When orthorhombic CuPdAsSe₂ in Cmc2₁, #36 is calculated with r2SCAN+rVV10, the magnetic moment is 0.0 μB per atom.

We ran r2SCAN+rVV10 on monoclinic K₂SnS₂ in P2₁/c, #14 and found that its magnetic moment is 0.0 μB per atom.

We ran r2SCAN on tetragonal Ra₃Zr₂O₇ in I4/mmm, #139 and found that its magnetic moment is 0.0 μB per atom.

When tetragonal ErHg₂Sn in P4/mmm, #123 is calculated with r2SCAN+rVV10 (remark: 4f moments left out), the magnetic moment is 0.0 μB per atom.